TlInSeBr6 in I-4
functional: HSE
enthalpy of formation: -0.5 eV/atom

AuSeCl in P-1
functional: rVV10
remark: without LO-TO splitting
highest Γ-point phonon frequency: 318 cm-1

stannite-type Cu2HgSnTe4, +0.75% equibiaxial strain in (001)
functional: r²SCAN
wavenumber of the lowest-lying optical phonon at the Brillouin zone centre (negative if imaginary): 36.36 cm-1

NaLuO2 in P63/mmc
functional: r2SCAN+D3(BJ)-ATM
static relative permittivity: 13

tetragonal Mo3PtRh2 in P4/mmm, tetragonal
functional: SevenNet-0 (machine-learned potential)
enthalpy of formation: -0.3 eV/atom

trigonal As2Cu2Nb in P-3m1, trigonal
functional: MACE-MPA-0 (machine-learned potential)
enthalpy of formation: -0.1 eV/atom

hexagonal AgO2Y in P63/mmc, hexagonal, pressurized to 12 GPa
functional: SOGGA11-X
calculated bandgap: 6.1 eV

hexagonal ordered Mo2Sn0.5Ge0.5C in P-6m2, hexagonal, cell parameters taken from Mo4AlGeC2
functional: GGA-PBEsol
average DOS within approximately ±0.2 eV of the Fermi level: 0.560 states/eV per atom

cubic AgInSc2 in Fm-3m, cubic
functional: AM05
cell volume per atom: 21 Å³/atom

Ag2CdGeS2Te2 in Fmm2
functional: r2SCAN+rVV10
average DOS within approximately ±0.2 eV of the Fermi level: 0.046 states/eV per atom

tetragonal CuMoRh2 in I4/mmm, tetragonal
functional: GGA-PBEsol
cell volume per atom: 13 Å³/atom

hexagonal HfN4RuZr2 in P-6m2, hexagonal, cell parameters taken from HfZr2TiN4
functional: r²SCAN
nearest-neighbor distance averaged over all atoms: 2.230 angstrom
avg. NN distance at the Ru site (6 neighbors): 2.219 angstrom

tetragonal CaRu2Sb2 in I4/mmm, tetragonal
functional: HSEsol
cell volume per atom: 21 Å³/atom

cubic Al3Cu in Pm-3n, cubic
functional: SCAN
cell volume per atom: 15 Å³/atom

rock-salt PbSe in Fm-3m
functional: r2SCANh+SOC
calculated lowest direct band-gap energy E_dir: 0.318 eV
experiment: smallest direct gap = 0.29 eV (rocksalt, 300 K, direct)

Heusler Fe2GaMn
functional: LDA
remark: not the ground state; without LO-TO splitting
highest Γ-point phonon frequency: 294 cm-1